DFT results

formula  case  method  remark  result
a-HfO2 (6.7 OH/nm²)  reaction O-H* + HfCp(NMe2)3 → O-Hf(C5H5)(NMe2)2* + HNMe2 (HfCp(NMe2)3 = (cyclopentadienyl)tris(dimethylamido)hafnium) at a full inhibitor layer of hexanethiol (bound by HexSH + OH* → C6H13S* + H2O; 4.2 per nm²), 1.19 nm² supercell, gas pressure 10 Pa  transition-state theory on optB88-vdW//r²SCAN+rVV10  not checked against measurements; from a constrained structure, not a true saddle; one patch of a glass that a learned potential made; the final products' energy is unknown; with estimated vibrations  log10 of the net rate per site in s⁻¹, ignoring competing reactions (150 °C) -61.5; log10 of the net rate per site in s⁻¹, ignoring competing reactions (250 °C) -51.1; log10 of the net rate per site in s⁻¹, ignoring competing reactions (350 °C) -44.0
a-TiO2 (4.1 OH/nm²)  reaction MoCl5 → MoCl4* + Cl* at a full inhibitor layer of butylphosphonic acid (bound by BuPO3H2 + OH* → PC4H10O3* + H2O; 3.4 per nm²), 1.46 nm² supercell, gas pressure 10 Pa  transition-state theory on rev-vdW-DF2//r²SCAN+rVV10  not checked against measurements; a higher saddle may lie on the way; a product has no bond to the surface, and might desorb; a surface atom is drawn up, over an unknown barrier; an unconfirmed saddle; one patch of a glass that a learned potential made; the product can fall back, so it assumes a further step that takes 1 s; with estimated vibrations  log10 of the net rate per site in s⁻¹, ignoring competing reactions (250 °C) -10.3; log10 of the net rate per site in s⁻¹, ignoring competing reactions (400 °C) -8.7; log10 of the net rate per site in s⁻¹, ignoring competing reactions (550 °C) -9.4
amorphous SiO2 with 4.1 OH per nm²  reaction O-H* + HfCp2Me2 → O-Hf(C5H5)2Me* + CH4 (HfCp2Me2 = bis(cyclopentadienyl)dimethylhafnium) at a full inhibitor layer of bis(dimethylamino)dimethylsilane (bound by SiMe2(NMe2)2 + H* → SiC4H12N* + C2H7N; 2.1 per nm²), 1.45 nm² cell, gas at 10 Pa  transition-state theory on optB88-vdW//r²SCAN+rVV10  not checked against measurements; one patch of a glass that a learned potential made; the slab has a lower form; with estimated vibrations  log10 of the net rate per site in s⁻¹, ignoring competing reactions (150 °C) -9.0; log10 of the net rate per site in s⁻¹, ignoring competing reactions (250 °C) -7.8; log10 of the net rate per site in s⁻¹, ignoring competing reactions (350 °C) -6.9
bare W(110) surface  reaction C2H5O* + H2O → EtOH + OH* at a full inhibitor layer of ethanol (bound by EtOH → C2H5O* + ½ H2; 6.7 per nm²), 1.48 nm² supercell, gas pressure 10 Pa  transition-state theory on optB88-vdW//r²SCAN+rVV10  r2SCAN+rVV10 missed its lab check on layers' densities and losses; includes a rearrangement of the surface; the loss may only thin the layer  log10 of the net rate per site in s⁻¹, ignoring competing reactions (150 °C) 4.4; log10 of the net rate per site in s⁻¹, ignoring competing reactions (250 °C) 3.7; log10 of the net rate per site in s⁻¹, ignoring competing reactions (350 °C) 3.2; log10 of the net rate per site in s⁻¹, ignoring competing reactions (450 °C) 2.8
amorphous Al2O3 with 7.2 OH per nm²  reaction PhCOOH → C7H5O2* + H* (by O-H scission; PhCOOH = benzoic acid), 1.11 nm² cell, gas at 10 Pa  transition-state theory on HSE06-D3(BJ)//r²SCAN+rVV10  r2SCAN+rVV10 missed its lab check on sticking probabilities; includes a surface proton's move; one patch of a glass that a learned potential made; other bonds change too; the product can fall back, so it assumes a further step that takes 1 s; the slab has a lower form  log10 of the net rate per site in s⁻¹, ignoring competing reactions (150 °C) 1.2; log10 of the net rate per site in s⁻¹, ignoring competing reactions (250 °C) 0.9; log10 of the net rate per site in s⁻¹, ignoring competing reactions (350 °C) -1.0; log10 of the net rate per site in s⁻¹, ignoring competing reactions (450 °C) -2.8
β-Si3N4(0001) surface terminated with 6.0 OH nm⁻² and 6.0 NH nm⁻²  reaction O-H* + HfCp(NMe2)3 → O-Hf(NMe2)3* + CpH (HfCp(NMe2)3 = (cyclopentadienyl)tris(dimethylamido)hafnium), 1.50 nm² supercell, gas pressure 10 Pa  transition-state theory on ωB97M-V//r²SCAN+rVV10  r2SCAN+rVV10 missed its lab check on sticking probabilities; an approximate top, which may be no true saddle; the slab has a lower form; with estimated vibrations  log10 of the net rate per site in s⁻¹, ignoring competing reactions (150 °C) -9.2; log10 of the net rate per site in s⁻¹, ignoring competing reactions (250 °C) -8.2; log10 of the net rate per site in s⁻¹, ignoring competing reactions (350 °C) -7.6; log10 of the net rate per site in s⁻¹, ignoring competing reactions (450 °C) -7.1
bare Ru(0001) surface  reaction HfCl4 → HfCl3* + Cl* at a full inhibitor layer of benzenethiol (bound by PhSH → C6H5* + S* + ½ H2; 1.9 per nm²), less one molecule per cell,, 1.57 nm² supercell, gas pressure 10 Pa  transition-state theory on rev-vdW-DF2//r²SCAN+rVV10  not checked against measurements; the product can fall back, so it assumes a further step that takes 1 s; with estimated vibrations  log10 of the net rate per site in s⁻¹, ignoring competing reactions (150 °C) 1.8; log10 of the net rate per site in s⁻¹, ignoring competing reactions (250 °C) 1.6; log10 of the net rate per site in s⁻¹, ignoring competing reactions (350 °C) 1.4
a-Ta2O5 (4.7 OH/nm²)  reaction MoF6 → MoF5* + F* (with one of the surface's O pulled off it and onto the Mo in the product's settled form), 1.27 nm² supercell, gas pressure 10 Pa  transition-state theory on HSE06-D3(BJ)//r²SCAN+rVV10  r2SCAN+rVV10 missed its lab check on sticking probabilities; includes a surface proton's move; one patch of a glass that a learned potential made; the product can fall back, so it assumes a further step that takes 1 s; the slab has a lower form; with estimated vibrations  log10 of the net rate per site in s⁻¹, ignoring competing reactions (150 °C) 4.2; log10 of the net rate per site in s⁻¹, ignoring competing reactions (250 °C) 4.1; log10 of the net rate per site in s⁻¹, ignoring competing reactions (350 °C) 2.5; log10 of the net rate per site in s⁻¹, ignoring competing reactions (450 °C) 0.2
bare TiN(100)  reaction C5H7O2* + H2 → Hacac + H* at a full inhibitor layer of acetylacetone (enol) (bound by Hacac → C5H7O2* + ½ H2; 3.4 per nm²), 1.78 nm² cell, gas at 10 Pa  transition-state theory on rev-vdW-DF2//r²SCAN+rVV10  r2SCAN+rVV10 missed its lab check on layers' densities and losses  log10 of the net rate per site in s⁻¹, ignoring competing reactions (150 °C) -13.9; log10 of the net rate per site in s⁻¹, ignoring competing reactions (250 °C) -10.2; log10 of the net rate per site in s⁻¹, ignoring competing reactions (350 °C) -8.2; log10 of the net rate per site in s⁻¹, ignoring competing reactions (450 °C) -6.8
bare Mo(110)  reaction MoO2Cl2 → MoOCl* + O* + Cl* (in which further bonds part too), 1.12 nm² cell, gas at 10 Pa  transition-state theory on rev-vdW-DF2//r²SCAN+rVV10  this method missed its lab check on sticking probabilities; a higher saddle may lie on the way; a lower path may exist; a structure isn't fully relaxed; other bonds change too; the adsorbed molecule has a nearly broken bond; with estimated vibrations  log10 of the net rate per site in s⁻¹, ignoring competing reactions (150 °C) 4.3; log10 of the net rate per site in s⁻¹, ignoring competing reactions (250 °C) 4.2; log10 of the net rate per site in s⁻¹, ignoring competing reactions (350 °C) 4.2; log10 of the net rate per site in s⁻¹, ignoring competing reactions (450 °C) 4.1
bare Cu(111) surface  reaction Ru(tmm)(CO)3 → Ru(tmm)(CO)2* + CO* (Ru(tmm)(CO)3 = tricarbonyl(trimethylenemethane)ruthenium) at a full inhibitor layer of methanesulfonic acid (bound by MeSO3H → CH3SO3* + ½ H2; 5.4 per nm²), 1.48 nm² supercell, gas pressure 10 Pa  transition-state theory on r²SCAN+rVV10  not checked against measurements; a higher saddle may lie on the way; a surface atom is drawn up, over an unknown barrier; an unconfirmed saddle; the inhibitors move aside, over an unknown barrier; the product can fall back, so it assumes a further step that takes 1 s; the reference layer relaxed to a lower form; with estimated vibrations  log10 of the net rate per site in s⁻¹, ignoring competing reactions (150 °C) -29.6; log10 of the net rate per site in s⁻¹, ignoring competing reactions (250 °C) -26.4; log10 of the net rate per site in s⁻¹, ignoring competing reactions (350 °C) -24.3
a-InGaZnO4 (6.9 OH/nm²)  reaction O-H* + Ru(tmm)(CO)3 → O-Ru(CO)3(tmm·H)* (Ru(tmm)(CO)3 = tricarbonyl(trimethylenemethane)ruthenium), 1.16 nm² supercell, gas pressure 10 Pa  transition-state theory on optB88-vdW//r²SCAN+rVV10  r2SCAN+rVV10 missed its lab check on sticking probabilities; a lower path may exist; one patch of a glass that a learned potential made; the product can fall back, so it assumes a further step that takes 1 s; the saddle may be that of another motion; the slab has a lower form  log10 of the net rate per site in s⁻¹, ignoring competing reactions (150 °C) -4.3; log10 of the net rate per site in s⁻¹, ignoring competing reactions (250 °C) -6.1; log10 of the net rate per site in s⁻¹, ignoring competing reactions (350 °C) -7.3; log10 of the net rate per site in s⁻¹, ignoring competing reactions (450 °C) -8.2